{"formula": "Pb5Se6Zn", "sg": "C2/m, no. 12", "xc": "MACE-MPA-0 (machine-learned potential)", "volume [Å³ per atom]": 28.4}
{"formula": "LiCuF2", "sg": "R-3m", "xc": "evGW0@r2SCAN", "calculated smallest direct gap [eV]": 4.464}